Task: estimate the optB88-vdW//r2SCAN+rVV10 result for TiBr4 adsorbed on a full inhibitor layer of aniline (bound by aniline → C6H6N* + ½ H2; 4.5 per nm²) on clean (100) surface of TiN (simulation cell cross-section 1.78 nm²) (remark: not checked against measurements).
Answer: molecular adsorption energy (negative if bound) -0.57 eV

Q: What does transition-state theory on rev-vdW-DF2//r2SCAN+rVV10 give for bis(ethylbenzene)molybdenum adsorbed on Cl-covered m-HfO2(-111) (terminal: 2.3 nm⁻², bridging: 6.9 nm⁻²) (simulation cell cross-section 1.31 nm²) (remark: not checked against measurements; an electron probably moves on adsorption; includes the strain of a crowded layer)?
A: The activation energy for molecular desorption from the Arrhenius equation at 250 °C is 0.78 eV, the log10 of the molecular desorption rate constant in s⁻¹ at 150 °C is 8.7, the log10 of the molecular desorption rate constant in s⁻¹ at 250 °C is 10.5, the log10 of the molecular desorption rate constant in s⁻¹ at 350 °C is 11.7 and the log10 of the molecular desorption rate constant in s⁻¹ at 450 °C is 12.6.

Q: What does rev-vdW-DF2//r2SCAN+rVV10 give for the reaction Hf(NMe2)4 → Hf(NMe2)3* + NMe2* (Hf(NMe2)4 = tetrakis(dimethylamido)hafnium) at a full inhibitor layer of pinacolborane (bound by HBpin → BC6H12O2* + ½ H2; 2.7 per nm²) on clean tungsten (110) surface (simulation cell cross-section 1.48 nm²) (remark: not checked against measurements; from a constrained structure, not a true saddle; the inhibitors move aside, over an unknown barrier)?
A: The transition-state energy referenced to the reactants at infinite separation is 4.31 eV, the transition-state energy relative to the adsorbed state is 4.98 eV and the ΔETS, inhibited minus uninhibited surface, each at its best site is 7.31 eV.

Task: estimate the r2SCAN+rVV10 result for MoCl5 adsorbed on a full inhibitor layer of (dimethylamino)trimethylsilane (bound by SiMe3(NMe2) → SiC3H9* + C2H6N*; 1.1 per nm²), less one molecule per cell, on (2×2) oxygen-covered Ru(0001) surface (¼ ML in threefold hcp sites) (simulation cell cross-section 1.76 nm²) (remark: not checked against measurements).
Answer: molecular adsorption energy (negative if bound) -4.69 eV

Task: estimate the optB88-vdW//r2SCAN+rVV10 result for the reaction MoCl5 → MoCl4* + Cl* at a full inhibitor layer of (dimethylamino)trimethylsilane (bound by SiMe3(NMe2) → SiC3H9* + C2H6N*; 1.1 per nm²) on Mo(110), with half a layer of O in threefold hollows (2×1) (1.82 nm² cell) (remark: not checked against measurements; other bonds change too; the inhibitors move aside, over an unknown barrier).
Answer: reaction energy to the adsorbed products, relative to the separated reactants -2.92 eV

Q: What does r2SCAN+rVV10 give for the reaction HfI4 → HfI3* + I* at a full inhibitor layer of butylphosphonic acid (bound by BuPO3H2 → PC4H10O3* + ½ H2; 5.4 per nm²), less one molecule per cell, on clean copper (111) surface (simulation cell cross-section 1.48 nm²) (remark: not checked against measurements; a lower path may exist; from a constrained structure, not a true saddle; the inhibitors move aside, over an unknown barrier; the reference layer relaxed to a lower form; the top may be a constrained point on the way into the layer)?
A: The transition-state energy referenced to the reactants at infinite separation is 1.69 eV and the ΔETS, inhibited minus uninhibited surface, each at its best site is 4.31 eV.

Q: What does transition-state theory on r2SCAN+rVV10 give for the reaction RuCpEt(CO)2 → Ru(C5H5)Et(CO)* + CO (RuCpEt(CO)2 = dicarbonyl(cyclopentadienyl)(ethyl)ruthenium) at a full inhibitor layer of acetic acid (bound by AcOH + OH* → C2H3O2* + H2O; 3.4 per nm²), less one molecule per cell, on a-SiO2 with a surface OH coverage of 4.1 per nm² (cell footprint 1.45 nm², gas pressure set to 10 Pa) (remark: not checked against measurements; an unconfirmed saddle; one patch of a glass that a learned potential made; the separated products may be too high; the slab has a lower form; with estimated vibrations)?
A: The lg(r_net / s⁻¹) per site, competing pathways excluded, T = 150 °C is -20.5, the lg(r_net / s⁻¹) per site, competing pathways excluded, T = 250 °C is -16.8 and the lg(r_net / s⁻¹) per site, competing pathways excluded, T = 350 °C is -14.2.

Task: estimate the ωB97M-V//r2SCAN+rVV10 result for the reaction O-H* + SiHCl3 → O-SiHCl2* + HCl on amorphous Al2O3 with 7.2 OH per nm² (1.11 nm² cell) (remark: r2SCAN+rVV10 missed its lab check on barriers; a lower path may exist; an adduct forms first, over the path's highest saddle; one patch of a glass that a learned potential made; the slab has a lower form).
Answer: transition-state energy of an earlier step on adsorption (relative to the separated reactants) -0.46 eV

Q: What does rev-vdW-DF2//r2SCAN+rVV10 give for the reaction Ru(CO)3(tmm·H)* + H2 → RuH(CO)3* + tmm·H2 on amorphous MoO3 with 4.1 OH per nm² (a model of molybdenum's native oxide), carrying the product of O-H* + Ru(tmm)(CO)3 → O-Ru(CO)3(tmm·H)* (simulation cell cross-section 1.46 nm²) (remark: not checked against measurements; one patch of a glass that a learned potential made)?
A: The transition-state energy relative to the adsorbed state is 1.43 eV, the transition-state energy referenced to the reactants at infinite separation is 1.20 eV, the reaction energy to the adsorbed products, relative to the separated reactants is -0.33 eV, the reaction energy between isolated reactants and isolated products is 0.39 eV and the desorption energy of the gaseous by-product is 0.72 eV.

Q: What does r2SCAN+rVV10 give for the reaction [C6H5O]* + Hf(NMe2)4 → NMe2* + [C6H5O]Hf(NMe2)3 (Hf(NMe2)4 = tetrakis(dimethylamido)hafnium) at a full inhibitor layer of phenol (bound by phenol → C6H5O* + H*; 1.7 per nm²), less one molecule per cell, on amorphous Si3N4, surface groups: 4.3 NH2/nm² + 4.3 NH/nm² (simulation cell cross-section 1.16 nm²) (remark: not checked against measurements; from a constrained structure, not a true saddle; its edge-sharing tetrahedra may be unusually reactive; one patch of a glass that a learned potential made; the slab has a lower form)?
A: The transition-state energy referenced to the reactants at infinite separation is 0.16 eV and the transition-state energy relative to the adsorbed state is 1.29 eV.